Tl2HgSiTe4 (space group I-42m) by r2SCAN+rVV10 shifted to the HSE06 gap -> calculated blueshift of the absorption onset from the bandgap 0.29 eV, direct absorption edge (α = 10 μm⁻¹) 1.66 eV, α at 589 nm (direct transitions only) 24 per μm, ideal solar cell efficiency for a 0.5 μm thick absorber with direct absorption only 22.2 %